Calculated properties

When LiPd2Si in Fm-3m is calculated with DFT-r2SCAN, the net moment is 0.00 μB per atom. When AgCuZnSiTe4 in I-4, #82 (temperature: 300) is calculated with Boltzmann equation in PET-MAD, on a structure that the potential relaxed and DFT didn't, the share of the lattice thermal conductivity that is tunnelling between modes at 300 K by the Boltzmann equation in a learned potential is 1.81 %, the share of the heat-carrying phonons' scattering that is by four-phonon collisions at 300 K by the Boltzmann equation in a learned potential is 15.0 %, the free path beyond which half of the heat is carried at 300 K by the Boltzmann equation in a learned potential is 110.8 nm, the lattice thermal conductivity along a at 300 K by the Boltzmann equation in a learned potential is 3.99 W/(m K), the lattice thermal conductivity along b at 300 K by the Boltzmann equation in a learned potential is 3.99 W/(m K) and the lattice thermal conductivity along c at 300 K by the Boltzmann equation in a learned potential is 3.36 W/(m K). When CsTmCoS3 in Cmcm, #63 is calculated with DFT-HSE06 (remark: 4f levels left out), the calculated band gap is 2.49 eV. When Sc3MnCo4Ru4Al4 in P-43m, #215 (double counting: fixed, bands: r2scan, kelvin: 600) is calculated with r2SCAN+DMFT at 600 K with a fixed double counting, the resistivity's change with a tenth of the assumed scattering rate is 77 %.